First-principles data

In diffusion in the Ir bulk by DFT-PBEsol (remark: the same calculation in r2SCAN missed its lab check) -> diffusion barrier of the In_IrV_Ir pair 2.76 eV